1. CsPt3Ga4(0001) surface (R-3m): r2SCAN+rVV10 work function 1.57 eV
2. WCr (Pm-3m): r²SCAN (remark: the magnetic order is undecided) largest atomic moment 0.16 μB, magnetisation 0.03 T, size of the spin polarisation at Fermi level 37 %, lead of parallel spins over the best other order 0.0 meV per magnetic atom
3. In4Nb7Mo5O24 (P21/m): r²SCAN volume 15.1 Å³ per atom
4. Ga2Ge2O7 (C2/c): derived from a search for surface states (r2SCAN) (remark: may differ on a face or cut of like energy) share of the crystal's semilocal gap that the face keeps 89 %
5. Hg3BeS4 (I-42m): G0W0@r2SCAN (with r2SCAN's spin-orbit coupling added) theoretical least direct gap by G0W0 with spin-orbit coupling 1.44 eV, theoretical excess of the least direct gap over the band gap by G0W0 with spin-orbit coupling 0.00 eV
6. Ba4Te3 (R-3m): r²SCAN largest atomic moment 0.06 μB, magnetisation 0.00 T, size of the spin polarisation at Fermi level 0.00 %, lead of parallel spins over the best other order -59 meV per magnetic atom
7. Ra2SrTi2O7 (I4/mmm): HSE theoretical band gap 3.43 eV
8. CoIr14Ga15Al (R3m): r²SCAN density 14.70 g/cm³, energy above competing phases 27 meV/atom, cohesive energy 5.32 eV/atom, states at Fermi level 0.19 per eV per atom
9. Ti2AuGa5 (P4/mmm): r²SCAN bulk modulus 120 GPa
10. Cs6TlPb5Br18 (P-1): r2SCAN+rVV10 net magnetic moment 0.00 μB per atom
11. Sr4AcAsSe4(310) surface (I4/m): r2SCAN+rVV10 ionization potential 3.48 eV
12. AlTiCS2 (Cmcm): GGA-PBEsol formation energy -0.41 eV per atom